Q: What does HSE06 ΔSCF on r2SCAN geometries give for a tin-for-gallium substitution paired with a gallium vacancy in GaAs (gallium arsenide) (charge -2, atom: As with 3 Ga at 2.41 to 2.43 Å, 2.2 Å from the defect) (remark: such values missed their lab check; one k-point can split like atoms by about 0.3 eV)?
A: The As 3d core-level shift relative to the perfect crystal is -1.14 eV.